{"formula": "am-InGaZnO4", "case": "O atom (neighbours Ga at 1.85 Å (which has 4 O), In at 2.12 Å (5 O), In at 2.14 Å (5 O); 3.62 Å from the defect) at an O vacancy with one H 2.4 Å away (charge -1; as H on metal; the missing O was bonded to 3 In and 1 Ga; the metals nearest to the vacant site are Ga at 1.4 Å, In at 1.9 Å, In at 2.1 Å, In at 2.5 Å and Ga at 3.4 Å)", "xc": "LAK on r²SCAN geometries", "remark": "such values missed their lab check; a learned potential made the glass; it may ionize in a larger cell; metals trap two of the electrons, and in HSE06 such forms are almost never as stable as charge +1", "¹⁷O QCC (C_Q) [MHz]": 4.11, "electric field gradient asymmetry parameter": 0.39}
{"formula": "amorphous In-Ga-Zn oxide (In:Ga:Zn = 2:3:1)", "case": "O atom (bonded to 1 In and 2 Ga; 3.38 Å from the defect) at interstitial H (charge -1; as H on metal; nearest metals In at 1.7 Å, Zn at 2.7 Å, Zn at 2.9 Å, Ga at 3.3 Å and Ga at 3.8 Å)", "xc": "LAK on r²SCAN geometries", "remark": "such values missed their lab check; a learned potential made the glass; usually not the lowest form at this charge; includes a lasting rearrangement of the glass", "¹⁷O QCC (C_Q) [MHz]": 5.64}
{"formula": "amorphous In-Zn-O with In:Zn = 5:1", "case": "O atom (neighbours In at 2.17 Å (which has 6 O), In at 2.18 Å (4 O), In at 2.21 Å (6 O), In at 2.25 Å (5 O); 2.41 Å from the defect) at an O vacancy (charge 0; the missing O was bonded to 4 In; nearest metals In at 1.9 Å, In at 1.9 Å, In at 2.3 Å, In at 2.4 Å and In at 3.8 Å)", "xc": "r2SCAN", "remark": "such values missed their lab check; a learned potential made the glass; it may ionize in a larger cell", "¹⁷O QCC (C_Q) [MHz]": 1.68, "electric field gradient asymmetry parameter": 0.53}
{"formula": "amorphous In-Ga-O with In:Ga = 1:5", "case": "O atom (bonded to 3 Ga; 2.58 Å from the defect) at interstitial H (charge +1; as a hydroxyl; nearest metals Ga at 2.5 Å, Ga at 2.6 Å, In at 2.8 Å, Ga at 2.8 Å and In at 2.9 Å)", "xc": "LAK on r²SCAN geometries", "remark": "such values missed their lab check; a learned potential made the glass", "¹⁷O QCC (C_Q) [MHz]": 5.70}
{"formula": "amorphous In-Ga oxide (In:Ga = 2:1)", "case": "O atom (bonded to 3 In and 1 Ga; 3.96 Å from the defect) at an O vacancy holding two H (charge 0; as two H on metals; the missing O was bonded to 2 In and 1 Ga; nearest metals Ga at 1.9 Å, In at 2.0 Å, In at 2.1 Å, In at 3.4 Å and In at 3.8 Å)", "xc": "r2SCAN", "remark": "such values missed their lab check; a learned potential made the glass; the structure isn't a minimum in HSE06; includes a lasting rearrangement of the glass; the sign means little, as η is near 1", "¹⁷O QCC (C_Q) [MHz]": -2.46, "electric field gradient asymmetry parameter": 0.93}
{"formula": "amorphous In-Ga oxide (In:Ga = 3:1)", "case": "O atom (bonded to 3 In and 1 Ga; 3.24 Å from the defect) at an O vacancy (charge 0; the missing O was bonded to 2 In and 2 Ga; nearest metals Ga at 1.7 Å, In at 2.3 Å, Ga at 2.4 Å, In at 2.5 Å and Ga at 3.5 Å)", "xc": "HSE06 on r²SCAN geometries", "remark": "such values missed their lab check; a learned potential made the glass; the structure isn't a minimum in HSE06; it may ionize in a larger cell", "¹⁷O QCC (C_Q) [MHz]": -3.39}
{"formula": "amorphous In-Zn-O with In:Zn = 2:1", "case": "O atom (bonded to 1 In and 2 Zn at 1.91 to 2.30 Å), sample 5, generated by quenching, no defect introduced", "xc": "LAK on r²SCAN geometries", "remark": "such values missed their lab check; a learned potential made the glass", "¹⁷O QCC (C_Q) [MHz]": 4.26}
{"formula": "am-Ga2O3", "case": "O atom (neighbours Ga at 1.85 Å (which has 5 O), Ga at 1.89 Å (4 O), Ga at 1.90 Å (5 O); 2.39 Å from the defect) at an O vacancy (charge +2; the missing O was bonded to 4 Ga; nearest metals Ga at 2.0 Å, Ga at 2.1 Å, Ga at 2.5 Å, Ga at 2.7 Å and Ga at 3.1 Å)", "xc": "HSE06 on r²SCAN geometries", "remark": "such values missed their lab check; a learned potential made the glass", "¹⁷O QCC (C_Q) [MHz]": 5.88, "electric field gradient asymmetry parameter": 0.10}
{"formula": "In-Ga-Zn oxide (amorphous, 1:3:6 metal atomic ratio)", "case": "O atom (bonded to 1 In, 2 Ga and 1 Zn; 3.97 Å from the defect) at interstitial H (charge +1; as a hydroxyl; nearest metals Zn at 2.4 Å, Zn at 2.4 Å, Zn at 2.5 Å, In at 2.8 Å and Ga at 2.8 Å)", "xc": "LAK on r²SCAN geometries", "remark": "such values missed their lab check; a learned potential made the glass; includes a lasting rearrangement of the glass", "¹⁷O QCC (C_Q) [MHz]": -1.84}
{"formula": "amorphous Ga-Zn oxide (Ga:Zn = 2:1)", "case": "O atom (bonded to 2 Ga and 1 Zn; 2.82 Å from the defect) at an O vacancy holding one H (charge +1; as H on metal; the missing O was bonded to 2 Ga and 2 Zn; nearest metals Zn at 1.9 Å, Ga at 1.9 Å, Zn at 2.4 Å, Ga at 2.4 Å and Zn at 3.4 Å)", "xc": "r2SCAN", "remark": "such values missed their lab check; a learned potential made the glass", "¹⁷O QCC (C_Q) [MHz]": 5.24, "electric field gradient asymmetry parameter": 0.23}
{"formula": "In-Ga-Zn oxide (amorphous, 1:2:1 metal atomic ratio)", "case": "O atom (bonded to 2 In and 2 Ga; 2.92 Å from the defect) at an O vacancy holding one H (charge +1; as H on metal; the missing O was bonded to 1 In, 1 Ga and 1 Zn; nearest metals Zn at 2.0 Å, Ga at 2.0 Å, In at 2.9 Å, Ga at 3.1 Å and Ga at 3.2 Å)", "xc": "HSE06 on r²SCAN geometries", "remark": "such values missed their lab check; a learned potential made the glass", "¹⁷O QCC (C_Q) [MHz]": 2.84}
{"formula": "amorphous Ga-Zn-O with Ga:Zn = 5:1", "case": "O atom (bonded to 3 Ga; 3.19 Å from the defect) at two interstitial H from a split H2 (charge 0; as one H on metal and a hydroxyl; the metals nearest to either H are Ga at 1.6 Å, Ga at 2.4 Å, Ga at 2.5 Å, Zn at 2.8 Å and Ga at 3.0 Å)", "xc": "r2SCAN", "remark": "such values missed their lab check; a learned potential made the glass", "¹⁷O QCC (C_Q) [MHz]": 5.85, "electric field gradient asymmetry parameter": 0.26}
{"formula": "amorphous In-Ga-Zn oxide (In:Ga:Zn = 10:1:1)", "case": "O atom (bonded to 2 In and 1 Ga; 2.93 Å from the defect) at an O vacancy holding one H (charge +1; as H on metal; the missing O was bonded to 2 In and 1 Ga; nearest metals In at 1.8 Å, In at 2.2 Å, Ga at 2.8 Å, In at 3.2 Å and In at 3.6 Å)", "xc": "LAK on r²SCAN geometries", "remark": "such values missed their lab check; a learned potential made the glass", "¹⁷O QCC (C_Q) [MHz]": 4.67}
{"formula": "In-Ga-Zn oxide (amorphous, 1:3:2 metal atomic ratio)", "case": "O atom (bonded to 2 Ga and 1 Zn; 3.99 Å from the defect) at an O vacancy with one H 3.6 Å away (charge -1; as H on metal; the missing O was bonded to 1 Ga and 3 Zn; the metals nearest to the vacant site are Zn at 1.2 Å, Ga at 1.6 Å, Zn at 2.4 Å, Ga at 3.0 Å and Ga at 3.5 Å)", "xc": "HSE06 on r²SCAN geometries", "remark": "such values missed their lab check; a learned potential made the glass; metals trap two of the electrons, and in HSE06 such forms are almost never as stable as charge +1", "¹⁷O QCC (C_Q) [MHz]": 4.40}
{"formula": "amorphous In-Ga-Zn oxide (In:Ga:Zn = 3:2:1)", "case": "O atom (bonded to 2 In, 1 Ga and 1 Zn; 2.75 Å from the defect) at an O vacancy holding one H (charge -1; as H on metal; the missing O was bonded to 2 In, 1 Ga and 1 Zn; nearest metals Ga at 1.6 Å, In at 2.1 Å, In at 2.2 Å, Zn at 2.9 Å and Zn at 3.0 Å)", "xc": "HSE06 on r²SCAN geometries", "remark": "such values missed their lab check; a learned potential made the glass; it may ionize in a larger cell; metals trap two of the electrons, and in HSE06 such forms are almost never as stable as charge +1", "¹⁷O QCC (C_Q) [MHz]": -3.92}
{"formula": "amorphous In-Zn oxide (In:Zn = 1:3)", "case": "O atom (neighbours Zn at 2.00 Å (which has 3 O), Zn at 2.04 Å (4 O), In at 2.12 Å (5 O), In at 2.17 Å (6 O); 2.07 Å from the defect) at an O vacancy holding one H (charge +1; as H on metal; the missing O was bonded to 3 In and 1 Zn; nearest metals In at 2.0 Å, In at 2.3 Å, Zn at 2.6 Å, In at 2.7 Å and In at 3.6 Å)", "xc": "LAK on r²SCAN geometries", "remark": "such values missed their lab check; a learned potential made the glass", "¹⁷O QCC (C_Q) [MHz]": -3.07, "electric field gradient asymmetry parameter": 0.75}
{"formula": "In-Ga-Zn oxide (amorphous, 2:1:2 metal atomic ratio)", "case": "O atom (bonded to 2 In and 2 Zn; to 2 In and 1 Zn without the defect; 3.86 Å from the defect) at interstitial H (charge +1; as a hydroxyl; nearest metals In at 2.6 Å, In at 2.7 Å, Ga at 2.7 Å, In at 2.8 Å and In at 3.0 Å)", "xc": "r2SCAN", "remark": "such values missed their lab check; a learned potential made the glass", "¹⁷O QCC (C_Q) [MHz]": 3.70, "electric field gradient asymmetry parameter": 0.41}
{"formula": "amorphous In-Ga oxide (In:Ga = 1:2)", "case": "O atom (neighbours Ga at 1.86 Å (which has 4 O), Ga at 1.90 Å (5 O), In at 2.07 Å (5 O); 3.8 Å from the defect) at an O vacancy (charge 0; the missing O was bonded to 1 In and 2 Ga; nearest metals Ga at 1.7 Å, In at 1.8 Å, Ga at 2.4 Å, Ga at 3.4 Å and Ga at 3.4 Å)", "xc": "HSE06 on r²SCAN geometries", "remark": "such values missed their lab check; a learned potential made the glass; it may ionize in a larger cell", "¹⁷O QCC (C_Q) [MHz]": 5.37, "electric field gradient asymmetry parameter": 0.09}
{"formula": "amorphous Ga-Zn oxide (Ga:Zn = 1:2)", "case": "O atom (bonded to 1 Ga and 3 Zn; to 4 Zn without the defect; 3.80 Å from the defect) at interstitial H (charge -1; as a hydroxyl; nearest metals Ga at 2.4 Å, Ga at 2.6 Å, Zn at 2.6 Å, Zn at 2.8 Å and Zn at 3.0 Å)", "xc": "LAK on r²SCAN geometries", "remark": "such values missed their lab check; a learned potential made the glass; metals trap two of the electrons, and in HSE06 such forms are almost never as stable as charge +1", "¹⁷O QCC (C_Q) [MHz]": -1.75}
{"formula": "In-Ga-Zn oxide (amorphous, 1:4:1 metal atomic ratio)", "case": "O atom (bonded to 3 In; 2.68 Å from the defect) at interstitial H (charge -1; as H on metal; nearest metals In at 1.7 Å, Ga at 2.6 Å, In at 2.7 Å, Ga at 2.8 Å and Zn at 2.8 Å)", "xc": "r2SCAN", "remark": "such values missed their lab check; a learned potential made the glass; usually not the lowest form at this charge; the sign means little, as η is near 1", "¹⁷O QCC (C_Q) [MHz]": 3.03, "electric field gradient asymmetry parameter": 0.96}
{"formula": "amorphous In-Zn-O with In:Zn = 1:5", "case": "O atom (bonded to 4 Zn; 3.08 Å from the defect) at interstitial H (charge -1; as a hydroxyl; nearest metals Zn at 2.0 Å, Zn at 2.3 Å, Zn at 2.5 Å, Zn at 2.5 Å and Zn at 2.8 Å)", "xc": "LAK on r²SCAN geometries", "remark": "such values missed their lab check; a learned potential made the glass; it may ionize in a larger cell; metals trap two of the electrons, and in HSE06 such forms are almost never as stable as charge +1", "¹⁷O QCC (C_Q) [MHz]": 3.07}
{"formula": "amorphous In-Zn-O with In:Zn = 1:1", "case": "O atom (bonded to 3 In and 1 Zn at 1.98 to 2.48 Å), sample 7, generated by quenching, no defect introduced", "xc": "r²SCAN with semicore states", "remark": "such values missed their lab check; a learned potential made the glass", "¹⁷O QCC (C_Q) [MHz]": -1.48}
{"formula": "amorphous In-Ga-O with In:Ga = 1:1", "case": "O atom (bonded to 1 In and 3 Ga; 3.90 Å from the defect) at interstitial H (charge +1; as a hydroxyl; nearest metals Ga at 2.4 Å, In at 2.6 Å, In at 2.6 Å, In at 2.7 Å and In at 2.9 Å)", "xc": "r2SCAN", "remark": "such values missed their lab check; a learned potential made the glass", "¹⁷O QCC (C_Q) [MHz]": 3.40, "electric field gradient asymmetry parameter": 0.40}
{"formula": "amorphous In-Ga-Zn oxide (In:Ga:Zn = 3:1:1)", "case": "O atom (bonded to 1 In and 2 Ga at 1.85 to 2.04 Å), defect-free, quenched sample 6", "xc": "r²SCAN with semicore states", "remark": "such values missed their lab check; a learned potential made the glass", "¹⁷O QCC (C_Q) [MHz]": 5.00}